Simulation summary

[r2SCAN + SOC] rhombohedral Ti₅La₄Ba₂O₁₈ in R3m: band gap Eg including spin-orbit coupling (r2SCAN) = 2.88 eV
[r2SCAN] tetragonal ZnScYLa in P4mm: average net Bader charge per La atom = -0.15 e, average net Bader charge per Y atom = 0.94 e, average net Bader charge per Sc atom = 0.94 e, average net Bader charge per Zn atom = -1.73 e
[r2SCAN] orthorhombic NiZr₂N in Cmcm: L* = 78, a* = 1, b* = 4, chroma C* = 4
[r2SCAN+rVV10] rhombohedral HfNp₃K₃S₈ in R-3m: average volume of potassium atoms by Bader partitioning = 21.3 Å3, average volume of neptunium atoms by Bader partitioning = 21.2 Å3, average volume of hafnium atoms by Bader partitioning = 12.7 Å3, average volume of sulfur atoms by Bader partitioning = 32.7 Å3
[r2SCAN+U] tetragonal MoFr₂OF₅ in I4mm: Vzz(O) = -5.46 ×10²¹ V/m², EFG asymmetry parameter η at the O site = 0.00, absolute value of the nuclear quadrupole coupling constant of oxygen = 3.38 MHz, highest zero-field quadrupole resonance frequency of the O nuclei = 1.01 MHz
[r2SCAN+rVV10] tetragonal SrF in P4/nmm: F 2p orbital occupancy per atom = 5.8, barycentre of the filled part of the F 2p band referenced to the Fermi energy = -7.90 eV
[HSE06] Bi2Cu5B4O14 in P-1: largest magnitude of the magnetisation integrated over one Cu-centred atomic sphere = 0.76 μB, largest magnitude of the magnetisation integrated over one O-centred atomic sphere = 0.14 μB
[r2SCAN+rVV10 shifted to the HSE06 gap] CsHgNpS3 in Cmcm: index of refraction along a at a wavelength of 589 nm = 2.80, refractive index n along [010] at λ = 589 nm = 2.28, index of refraction along c at a wavelength of 589 nm = 2.56
[r2SCAN] cubic RuGaBa₂O₆ in Fm-3m, 99Ru Mössbauer spectrum: isomer shift (IS) at the Ru site relative to Ru metal = -0.06 mm/s, quadrupole coupling eQV_zz at the Ru site = 0.00 mm/s, Vzz(Ru) = -0.039 ×10²¹ V/m², EFG asymmetry parameter η at the Ru site = 0.00
[r2SCAN] monoclinic Sn₃CuLa₂ in Cm: volume per atom = 26.5 Å³/atom
[r2SCAN] tetragonal AgCoCaGe in P4/nmm: real part of the dielectric constant at a wavelength of 633 nm = -5.1, optical dielectric constant (imaginary part, 633 nm) = 12
[r2SCAN] Sc6OsO12 in R-3: average volume of scandium atoms by Bader partitioning = 8.5 Å3, average volume of osmium atoms by Bader partitioning = 10.1 Å3, average volume of oxygen atoms by Bader partitioning = 12.8 Å3
[r2SCAN] CsCeF6 in P42/m: me* = 9.20 mₑ
[r2SCAN] hexagonal PtPd₂Mg₃Y₃ in P-62m: L* = 81, a* = -3, b* = 11, chroma C* = 11
[r2SCAN+U] monoclinic NpCaO₄ in C2/m: magnetic moment at the Np site = 0.98 μB
[r2SCAN] tetragonal Zn₆PtSr in P4/mmm: DOS at EF = 0.45 per eV per atom
[r2SCAN+rVV10] monoclinic NbZr₂S₆ in C2/m: Vzz(Zr) = -2.45 ×10²¹ V/m², EFG asymmetry parameter η at the Zr site = 0.64, absolute value of the nuclear quadrupole coupling constant of zirconium = 10.4 MHz, highest zero-field quadrupole resonance frequency of the Zr nuclei = 2.93 MHz, Vzz(Nb) = -5.75 ×10²¹ V/m², EFG asymmetry parameter η at the Nb site = 0.90
[r2SCAN] orthorhombic BiCd₂O₆P in Cmc2₁: Vzz(Bi) = -38.9 ×10²¹ V/m², EFG asymmetry parameter η at the Bi site = 0.19, absolute value of the nuclear quadrupole coupling constant of bismuth = 397 MHz, highest zero-field quadrupole resonance frequency of the Bi nuclei = 65.9 MHz, Vzz(Cd) = -8.20 ×10²¹ V/m², EFG asymmetry parameter η at the Cd site = 0.93
[r2SCAN] VNiAl2 in P4/mmm: interband part of Im ε(ω) at a photon energy of 3 eV = 16, interband part of Im ε(ω) at a photon energy of 5 eV = 9.6
[r2SCAN] orthorhombic Ag₂BaSiO₄ in I222: O 2p orbital occupancy per atom = 5.2, oxygen 2p band centre (filled states only, valence band top at zero) = -3.85 eV
[r2SCAN+U] monoclinic PuBaLiO₅ in C2/c: average volume of lithium atoms by Bader partitioning = 3.5 Å3, average volume of barium atoms by Bader partitioning = 25.6 Å3, average volume of plutonium atoms by Bader partitioning = 13.0 Å3, average volume of oxygen atoms by Bader partitioning = 17.0 Å3
[r2SCAN] cubic RuPmRa₂O₆ in Fm-3m: electron density-of-states effective mass = 1.2 mₑ, conduction-band effective DOS at 300 K = 3.4e+19 cm^-3, energy distance to the next-lowest conduction band with the same spin orientation = 0.49 eV, hole effective mass mh* = 3.3 mₑ, hole DOS effective mass = 4.0 mₑ, effective valence band density of states (300 K) = 2e+20 cm^-3
[r2SCAN+rVV10] monoclinic GaN₅O₁₄ in C2: G = 8.7 GPa, Young's modulus of elasticity = 22.8 GPa, Poisson's ratio σ = 0.31, mass density = 2.49 g/cm^3, bulk modulus −V(∂P/∂V) = 20.0 GPa, universal anisotropy factor AU = 0.39
[r2SCAN+U] orthorhombic FeMgAg₂F₇ in Imma: net magnetization = 0.00 μB per atom